Computed values

## ordered Zr0.5Ti0.5Se3 (#6)
HSE06+D3(BJ) results
ΔE_f: -1.11 eV atom⁻¹

## BiScSe3 (#11)
PBEsol results
ΔE_f: -1.02 eV atom⁻¹

## Rh10RuFe (#12)
r2SCAN results
remark: not the ground state
ΔE_f: -0.02 eV atom⁻¹

## ZnAu (#141)
WC results
ΔE_f: -0.24 eV atom⁻¹
measured: ZnAu (Pm-3m): formation enthalpy -46.1 kJ/mol, or -0.239 eV/atom (298 K)